Simulation summary

HSE06 with spin–orbit coupling run on YAgSe2 (P-421m), electrons finished: S at carrier concentration 1e+18 cm⁻³ and T = 900 K = -576 μV K⁻¹, S at carrier concentration 1e+19 cm⁻³ and T = 900 K = -381 μV K⁻¹, S at carrier concentration 1e+20 cm⁻³ and T = 900 K = -218 μV K⁻¹, S at carrier concentration 1e+21 cm⁻³ and T = 900 K = -129 μV K⁻¹
r²SCAN with spin–orbit coupling run on triclinic Au2F6Pd (P-1), free carriers (electrons) (remark: The undoped crystal's own electrons and holes change the coefficient by 10 μV/K or more up to 10¹⁹ per cm³ at 600 K and up to 10²⁰ at 900 K, and the second set's often at heavier doping and lower temperature too. Those values hang on the gap, and on giving electrons and holes the same relaxation time. r2SCAN usually makes a gap too narrow. HSE06 gives these bands a gap of 1.90 eV) finished: S at carrier concentration 1e+18 cm⁻³ and T = 900 K = -321 μV K⁻¹, S at carrier concentration 1e+19 cm⁻³ and T = 900 K = -325 μV K⁻¹, S at carrier concentration 1e+20 cm⁻³ and T = 900 K = -328 μV K⁻¹, S at carrier concentration 1e+21 cm⁻³ and T = 900 K = -179 μV K⁻¹
HSE06 with spin–orbit coupling run on monoclinic Li3TaO4 (lithium orthotantalate) (P2/c), valence-band holes finished: S at carrier concentration 1e+18 cm⁻³ and T = 900 K = 878 μV K⁻¹, S at carrier concentration 1e+19 cm⁻³ and T = 900 K = 679 μV K⁻¹, S at carrier concentration 1e+20 cm⁻³ and T = 900 K = 481 μV K⁻¹, S at carrier concentration 1e+21 cm⁻³ and T = 900 K = 288 μV K⁻¹
r²SCAN with spin–orbit coupling run on ZrNiSi (Pnma), holes (remark: The undoped crystal's own electrons and holes change the coefficient by 10 μV/K or more up to 10²¹ per cm³ at 300 K, up to 10²¹ at 600 K and up to 10²¹ at 900 K, and the second set's often at heavier doping and lower temperature too. Those values, of which some even have their sign reversed, hang on the overlap, and on giving electrons and holes the same relaxation time. HSE06 gives these bands no gap) finished: S at carrier concentration 1e+18 cm⁻³ and T = 900 K = -56 μV K⁻¹, S at carrier concentration 1e+19 cm⁻³ and T = 900 K = -56 μV K⁻¹, S at carrier concentration 1e+20 cm⁻³ and T = 900 K = -53 μV K⁻¹, S at carrier concentration 1e+21 cm⁻³ and T = 900 K = -14 μV K⁻¹